Computed values

formula	system	theory	remark	reaction barrier referenced to the separately adsorbed reactants [eV]
CH₃CH(CH₃)NCHCNC(CH₂)CH₃* + O* → CH₃CH(CH₃)NCHCNC(CH₂)CH₂* + OH* on Ni(111)	-	rev-vdW-DF2	this method missed its lab check; the barrier may be too low, as DFT didn't follow the whole path	1.22
reaction Ir(CH2CHCHCH2)(Cp)* + H* → Ir(CH2CHCHCH2)* + CpH* on Ir(211)	-	r2SCAN+rVV10//rev-vdW-DF2	the same calculation in rev-vdW-DF2 missed its lab check; the barrier may be far too high, as the path may not begin at the reactant's lowest pose; DFT didn't follow the whole path	2.59
reaction Ru(PhEt)(chd)* + O* → Ru(cyclo[CH2CHCHCHCHCH])(PhEt)* + OH* on Ru(0001) precovered with 7.5 O per nm²	1.59 nm² cell, PhEt: ethylbenzene, chd: 1,3-cyclohexadiene	rev-vdW-DF2	this method missed its lab check on clean surfaces' barriers	1.02
reaction of adsorbed AlH(CH₃)₂ with adsorbed TiI₄ to give adsorbed AlH(CH₃)₂I and adsorbed TiI₃ on Al-terminated γ-TiAl(110)	-	rev-vdW-DF2	this method missed its lab check; an adsorbed state has a lower form, perhaps behind a barrier; close to its periodic image, so may depend on the cell's size; only an estimate, as no saddle converged; the top lies below the separated reactants or products	-1.40
H₂O* + Br* → HBr* + OH* on Mo(110)	-	rev-vdW-DF2	this method missed its lab check	1.36
reaction TaCl₅* + H* → TaCl₄* + HCl* on Al-terminated Al₃Ta(110)	-	r2SCAN+rVV10//rev-vdW-DF2	the same calculation in rev-vdW-DF2 missed its lab check; only an estimate, as no saddle converged	1.06
reaction RhCp(CO)2* + O* → Rh(cyclo[CCHCHCHCH])(CO)2* + OH* on Rh(111) precovered with 10.2 O per nm²	slab cell with a surface area of 1.57 nm²	optB88-vdW//rev-vdW-DF2	the same calculation in rev-vdW-DF2 missed its lab check on clean surfaces' barriers	1.99
reaction Ti(C2H5)CpCl2* + H* → TiCpCl2* + C2H6* on Al-terminated Al3Ti(110)	-	rev-vdW-DF2	this method missed its lab check; a bond is so stretched that an adsorbate may be little more than its pieces; the barrier may be far too high, as the path may not begin at the reactant's lowest pose; the path may not begin at the reactant's pose	0.90
reaction Al(CH₃)₂Cl₂* + RhCl₂* → Al(CH₃)Cl₂* + Rh(CH₃)Cl₂* on the Al/Rh-terminated RhAl(110) surface	-	r2SCAN+rVV10//rev-vdW-DF2	the same calculation in rev-vdW-DF2 missed its lab check; a lower path, on which other bonds change too, may exist	1.16
reaction TiBr₄* + SiCl₃* → TiBr₃* + SiBrCl₃* on the Si-terminated C54-TiSi₂(111) surface	-	rev-vdW-DF2	this method missed its lab check; close to its periodic image, so may depend on the cell's size; further bonds break past the saddle	1.59
step from cyclo[C(O)CHCHCHCHCHCHCH]* and O* (initial state) to cyclo[C(O)CCHCHCHCHCHCH]* and OH* (final state) on the Cu(111) facet	-	r2SCAN+rVV10//rev-vdW-DF2	the same calculation in rev-vdW-DF2 missed its lab check	1.31
CH₃CHO* + O* → CH₃CO* + OH* on W(110)	-	optB88-vdW//rev-vdW-DF2	the same calculation in rev-vdW-DF2 missed its lab check	1.60
surface reaction NH₃(ads) + O(ads) → NH₂(ads) + OH(ads) on N-terminated ε-TaN(10-11)	-	rev-vdW-DF2	this method missed its lab check	0.87
reaction Ti(N(CH3)2)N* + H* → TiN* + HN(CH3)2* on N/Ti-terminated TiN(100)	-	optB88-vdW//rev-vdW-DF2	the same calculation in rev-vdW-DF2 missed its lab check; the saddle is only one stage's, and another may be higher; DFT didn't follow the whole path	1.15
reaction AlH(CH₃)₂* + NiCl₂* → AlH(CH₃)₂Cl* + NiCl* on the Al/Ni-terminated NiAl(110) surface	-	r2SCAN+rVV10//rev-vdW-DF2	the same calculation in rev-vdW-DF2 missed its lab check; only an estimate, as no saddle converged; further bonds break past the saddle	1.11
the reaction Si3H8* + I* → SiH3SiH2SiH2* + HI* on Si-terminated ZrSi2(021) (axes c < a < b)	-	RPBE//rev-vdW-DF2	a pose with a barely broken bond is lower; the barrier may be too low, as DFT didn't follow the whole path	1.58